{"compound": "CdI2-type hafnium disulfide", "system": "Pt replacing Hf", "method": "G₀W₀@r²SCAN + r²SCAN+rVV10 relaxation energies", "remark": "spin-orbit coupling matters here, and is left out; less sure for a partly filled d or f shell; a charge may not be stable; not converged with the cell's size; not checked against measurements", "acceptor ionization energy (0/1−) [eV]": 2.05}
{"compound": "aqueous oxidation of the SiHF-Si back bond at an edge site of an H-capped Si10 cluster modelling silicon (100), by H2O2 with NH3", "system": "3 extra explicit H2O, preassociated etchant at 1 mol/L, multistep oxidation", "method": "ωB97M-V/SMD//B3LYP-D4", "remark": "this method missed its lab check", "relative Gibbs energy of the pre-reactive complex (25 °C, separated reactants as zero) [kJ mol⁻¹]": 21.2, "free energy of the adduct intermediate relative to the isolated reactants at 25 °C [kJ mol⁻¹]": -2.6, "ΔG‡ of TS2 for Si–O formation with Si–Si cleavage, O–O cleavage and H transfer at 25 °C, measured from the separated reactants [kJ mol⁻¹]": 23.0, "Gibbs free energy of the product complex relative to the separated reactants at 25 °C [kJ mol⁻¹]": -505.2}
{"compound": "bare Ta(110)", "system": "ordered monolayer of the sulfonic acid C4H10O3S (R-SO3H → RSO3* + ½ H2, R = butyl), 4.35 molecules per nm², 1 per cell", "method": "BEEF-vdW on rev-vdW-DF2 geometries", "remark": "not checked against measurements", "reaction energy per molecule relative to the uncoated surface and gas-phase molecules (negative = favorable) [eV]": -2.40, "work function of the bare surface [eV]": 5.01}
{"compound": "oxygen vacancy in amorphous In–Ga–Zn–O (In:Ga:Zn = 1:4:1)", "system": "site average", "method": "HSE06 (relaxed in HSE06) + transition-state theory with r²SCAN prefactors", "remark": "a learned potential made the glass; not checked against measurements", "log10 of the vacancy jump rate in Hz at 100 °C, lowest-barrier jump, charge state +2": 4.1, "log10 of the vacancy jump rate in Hz at 250 °C, lowest-barrier jump, charge state +2": 6.7}
{"compound": "otherwise H-covered Si(110)", "system": "band of the symmetric B-H stretch of BH2 bonded to two Ge (one mode per cell) at the reacting site after the step B2H6(g) → BH3* + BH3(g) (at two bonded surface atoms (bare Ge and bare Ge)), 1.3 nm² cell", "method": "r²SCAN+rVV10", "remark": "the product may have lower forms", "harmonic frequency [1/cm]": 2541, "anharmonic wavenumber estimated from a Morse potential [1/cm]": 2439, "ω_harm (D in place of H) [1/cm]": 1831}
{"compound": "titanium carbide (TiC)", "space_group": "Fm-3m", "system": "vacancy-assisted Os migration, at a Ti lattice site with a paired Ti vacancy, rich limits bounded by the pure elements or by spontaneously forming vacancies, no competing compounds included", "method": "optB86b-vdW on r²SCAN geometries", "remark": "the same calculation in r2SCAN missed its lab check; a lower path may be missing; diffusion in real samples may be far faster", "activation energy of diffusion with equilibrium vacancies, Ti-rich [eV]": 10.82, "activation energy of diffusion with equilibrium vacancies, C-rich [eV]": 9.96}
{"compound": "reaction Mo(PhEt)2* + O* → Mo(PhEt)* + cyclo[C(CH2CH3)(O)CHCHCHCHCH]* on Mo(110) precovered with 9.1 O per nm²", "system": "1.75 nm² cell, PhEt: ethylbenzene", "method": "optB88-vdW//rev-vdW-DF2", "remark": "the same calculation in rev-vdW-DF2 missed its lab check on clean surfaces' barriers; includes a transfer of charge that depends on the cell, and is probably overstated; the path may rise further; only an estimate, as no saddle converged", "energy barrier measured from the isolated adsorbed reactants [eV]": 1.89}
{"compound": "the product complex of the gas-phase ligand exchange WH3(O)Cl + AlH3 → WH4(O) + AlH2Cl", "system": "singlet", "method": "ωB97X-D3(BJ)", "aluminum–chlorine distance for the bond that the reaction forms [angstrom]": 2.09, "Mayer bond order of the Al–Cl bond formed in the reaction": 1.19}
{"compound": "protonolysis reaction MoO2I2(g) + H2O2(g) → MoO2(OOH)I(g) + HI(g)", "method": "ωB97M-V//ωB97X-D3(BJ)", "remark": "this method missed its lab check on transition metals' reaction enthalpies", "enthalpy of reaction at 298 K [kJ mol⁻¹]": 10.6, "Gibbs free energy of reaction at 100 °C and 1 bar [kJ mol⁻¹]": 14.9, "Gibbs free energy of reaction at 200 °C and 1 bar [kJ mol⁻¹]": 15.8, "Gibbs free energy of reaction at 300 °C and 1 bar [kJ mol⁻¹]": 16.5, "Gibbs free energy of reaction at 400 °C and 1 bar [kJ mol⁻¹]": 17.1}
{"compound": "wurtzite Al0.67Sc0.33N(0001) thin-film capacitor with its top and bottom Mo(110) electrodes shorted together", "system": "8 cation planes thick, ordered alloy with zigzag chains of the rarer cation, bcc Mo strained to fit the film, abrupt single-domain model, with 1/3 N removed and 1/3 O added for each outermost cation at its top interface, polarized toward the top interface", "method": "r²SCAN+rVV10", "remark": "not checked against measurements", "out-of-plane polarisation at the film centre normalised to the bulk value [%]": 100}
{"compound": "C", "space_group": "Fd-3m", "system": "Mg on C's site next to S on C's site, charge -1, spin 1/2, about Cs symmetry, nucleus: C with 3 C at 1.52 to 1.54 Å and 1 S at 1.71 Å, 1.71 Å from the atom with the most spin, mean of 2 alike", "method": "HSE06 hybrid DFT", "remark": "this charge is never the stable one; probably depends on the cell's size", "isotropic HFCC for ¹³C [MHz]": 32.5, "dipolar ¹³C hyperfine coupling constant T (A∥ = a_iso + 2T) [MHz]": 0.99, "net unpaired spin inside the atomic Voronoi polyhedron [electrons]": 0.020, "PAW-sphere s spin population of the atom [electrons]": 0.004, "Np↑ − Np↓ in the atom's PAW sphere [electrons]": -0.001}
{"compound": "amorphous In-Ga-Zn oxide (In:Ga:Zn = 3:2:1)", "system": "O atom (bonded to 2 In and 2 Ga at 1.91 to 2.41 Å), defect-free, quenched sample 8", "method": "r2SCAN meta-GGA", "remark": "such values missed their lab check; a learned potential made the glass", "¹⁷O quadrupolar coupling constant C_Q [MHz]": 3.07, "ηQ": 0.46}
{"compound": "Al2O3 on Si(001)", "system": "Al atom (bonded to 4 O at 1.77 to 1.87 Å and 1 P at 2.64 Å; bonded to the added P; 1.5 Å into the amorphous Al2O3 from the interface) at a Si dangling bond (backed by two Si and one O) with P in place of the Si (charge -2; 0.5 Å into the Si from the interface) in a stack", "method": "r²SCAN ΔSCF on HSE06 geometries", "remark": "atoms' shifts narrowly missed their lab check; one small model of the interface; includes a wider rearrangement of the stack; the defect has rebonded away from its first site; the frozen core made Al's shifts 12% off in test molecules", "Al 2p core-level shift relative to the same atom in the defect-free structure [eV]": -1.21}
{"compound": "In-Ga-O in the amorphous phase (In:Ga at. ratio 1:2)", "system": "O atom (bonded to 1 In and 2 Ga; 3.42 Å from the defect) at interstitial H (charge -1; as H on metal; nearest metals In at 1.8 Å, Ga at 2.3 Å, Ga at 2.5 Å, In at 3.0 Å and In at 3.1 Å)", "method": "LAK on r²SCAN geometries", "remark": "such values missed their lab check; a learned potential made the glass; usually not the lowest form at this charge", "¹⁷O quadrupolar coupling constant C_Q [MHz]": 5.64}
{"compound": "vapor-phase ligand metathesis of Ti(CH3)3Cl with Al(CH3)3 giving Ti(CH3)4 and Al(CH3)2Cl", "method": "PW6B95-D3(BJ)//ωB97X-D3(BJ)", "remark": "not checked against measurements", "enthalpy of reaction at 298 K [kJ mol⁻¹]": 32.3}
{"compound": "reaction Hf(CH3)(Cp)* → Hf(Cp)* + CH3* on Hf/N-terminated HfN(100)", "method": "rev-vdW-DF2", "r(Hf···C) of the scissile bond in the transition structure [angstrom]": 3.87, "transition-state imaginary-mode wavenumber with immobile slab atoms, sign dropped [1/cm]": 41, "transition-state net Bader charge of the adsorbate [e]": -0.34, "E_ZPE(TS) − E_ZPE(IS) [eV]": 0.02}